Simulation summary

MgSc2S4(100) grown on Cu2ZnSnS4(001) | r²SCAN+rVV10 with HSE06 band edges | VBO (MgSc2S4 − Cu2ZnSnS4): -1.66 eV | CBO (MgSc2S4 − Cu2ZnSnS4): -0.383 eV
Fm-3m Na2Te(110) on I-42d CuInSe2(110), fit 2 | r²SCAN+rVV10 with HSE06 band edges | VBO (Na2Te − CuInSe2): -0.568 eV | CBO (Na2Te − CuInSe2): 1.41 eV
hexagonal MoS2(0001) grown on tetragonal HfO2(101) | r²SCAN+rVV10 with HSE06 band edges | VBO (MoS2 − HfO2): 2.71 eV | CBO (MoS2 − HfO2): -2.15 eV [lab value: the interface of HfO2 with MoS2: conduction band offset = 1.52 eV (HfO2's edge is the higher, monolayer MoS2)]
TiS3(001) grown on InP(110) | r²SCAN+rVV10 with HSE06 band edges | VBO (TiS3 − InP): -0.259 eV | CBO (TiS3 − InP): -0.555 eV
Pnma SrY2O4(001) on Fm-3m CdO(100) | r²SCAN+rVV10 with HSE06 band edges | VBO (SrY2O4 − CdO): -0.366 eV | CBO (SrY2O4 − CdO): 4.06 eV
TeO3(01-12) grown on FeP2(010) | r²SCAN+rVV10 with HSE06 band edges | VBO (TeO3 − FeP2): -1.22 eV | CBO (TeO3 − FeP2): 0.311 eV
CuAlS2(110) grown on TiO2(101) [I4_1/amd] | r²SCAN+rVV10 with HSE06 band edges | VBO (CuAlS2 − TiO2): 2.47 eV | CBO (CuAlS2 − TiO2): 2.01 eV
SrZnF4(001) grown on trigonal Si3N4(10-10) | r²SCAN+rVV10 with HSE06 band edges | VBO (SrZnF4 − Si3N4): -3.27 eV | CBO (SrZnF4 − Si3N4): -1.76 eV